Calculated properties

Task: estimate the r2SCAN+rVV10 result for a ferroelectric Pca2_1 HfO2(001) film sandwiched between Mo(110) electrodes under short-circuit conditions (8 cation planes thick, bcc Mo strained to fit the film, abrupt single-domain model, polarization counted from cubic fluorite, with 1/2 O removed and 1/2 N added for each outermost cation at its top interface, polarized away from the top interface, at the interface that the polarization points away from) (remark: not checked against measurements).
Answer: areal number density of film N to electrode Mo contacts 11.5 per nm², shortest contact distance between film N and electrode Mo atoms 2.02 Å, mean separation of film N and electrode Mo atoms in contact across the interface 2.12 Å, areal number density of film O to electrode Mo contacts 8.9 per nm², shortest contact distance between film O and electrode Mo atoms 2.06 Å and mean separation of film O and electrode Mo atoms in contact across the interface 2.17 Å